{"formula": "TiNbAlC", "sg": "P-3m1", "case": "-4.5% uniaxial strain along [0001]", "xc": "LAK", "average DOS within approximately ±0.4 eV of the Fermi level [states/eV per atom]": 0.337}